{"compound": "intermetallic CaAuIn (112) surface", "space_group": "No. 62", "method": "r2SCAN+rVV10", "surface energy [J/m2]": 1.01}
{"compound": "intermetallic CoPt2 (116) surface", "space_group": "No. 141", "method": "r2SCAN", "surface energy [J/m2]": 1.71}
{"compound": "strontium gallium arsenide (Sr3Ga2As4)", "space_group": "No. 15", "system": "(001)-oriented surface", "method": "r2SCAN", "surface energy [J/m2]": 0.60}
{"compound": "Sr16LuRh7Ta8O48 (101) surface", "space_group": "No. 87", "method": "r2SCAN", "surface energy [J/m2]": 1.70}
{"compound": "yttrium gold telluride (Y5AuTe4)", "space_group": "No. 87", "system": "(001)-oriented surface", "method": "r2SCAN+rVV10", "surface energy [J/m2]": 0.70}
{"compound": "intermetallic Ca3Ni4Ga4 (310) surface", "space_group": "No. 217", "system": "spin polarization neglected", "method": "r2SCAN", "surface energy [J/m2]": 1.30}
{"compound": "MgCd2ZnTe4", "space_group": "I-4", "system": "(110) surface", "method": "r2SCAN+rVV10", "surface energy [J/m2]": 0.41}
{"compound": "Ti12Sn3O28(CO4)", "space_group": "C2", "system": "(100) surface", "method": "r2SCAN", "remark": "perhaps lowered by a distortion", "surface energy [J/m2]": 1.26}
{"compound": "silicon monoselenide (110) surface", "space_group": "No. 62", "method": "r2SCAN+D4", "surface energy [J/m2]": 0.24}
{"compound": "BaMnCuAs2", "space_group": "P4/nmm", "system": "(001) surface", "method": "r2SCAN", "surface energy [J/m2]": 0.64}
{"compound": "thorium silicate (100) surface", "space_group": "No. 141", "method": "r2SCAN", "surface energy [J/m2]": 0.91}
{"compound": "LiHf24Si15", "space_group": "Imm2", "system": "(010) surface", "method": "r2SCAN", "surface energy [J/m2]": 2.39}
{"compound": "G-phase Hf6Ni16Si7 (110) surface", "system": "spin polarization neglected", "method": "r2SCAN", "surface energy [J/m2]": 2.37}
{"compound": "potassium uranate (001) surface", "space_group": "No. 139", "method": "r2SCAN", "surface energy [J/m2]": 0.23}
{"compound": "Ag2SiP2 (321) surface", "space_group": "No. 122", "method": "r2SCAN", "surface energy [J/m2]": 0.87}
{"compound": "intermetallic Zr2Ni6Cu (111) surface", "space_group": "No. 12", "system": "spin polarization neglected", "method": "r2SCAN", "surface energy [J/m2]": 2.40}
{"compound": "potassium zinc indium selenide (KZnInSe3)", "space_group": "No. 63", "system": "(132)-oriented surface", "method": "r2SCAN", "surface energy [J/m2]": 0.30}
{"compound": "CdIn16Ge7Te32 (112) surface", "space_group": "No. 82", "method": "r2SCAN", "remark": "may be polar", "surface energy [J/m2]": 0.26}
{"compound": "PrIrAl6", "space_group": "P4/mmm", "system": "(001) surface", "method": "r2SCAN", "surface energy [J/m2]": 1.35}
{"compound": "half-Heusler ZrCoBi (111) surface", "system": "spin polarization neglected", "method": "r2SCAN+rVV10", "remark": "may be polar", "surface energy [J/m2]": 1.92}
{"compound": "yttrium ruthenium silicide (YRu3Si2)", "space_group": "No. 191", "system": "(30-31)-oriented surface", "method": "r2SCAN", "surface energy [J/m2]": 2.07}
{"compound": "lithium cadmium oxide (Li4CdO3)", "space_group": "No. 166", "system": "(10-14)-oriented surface", "method": "r2SCAN", "surface energy [J/m2]": 0.67}
{"compound": "intermetallic Sr3Ag2Sn3 (010) surface", "space_group": "No. 63", "method": "r2SCAN+rVV10", "surface energy [J/m2]": 0.70}
{"compound": "lead germanide (PbGe7)", "space_group": "No. 215", "system": "(210)-oriented surface", "method": "LDA", "surface energy [J/m2]": 0.86}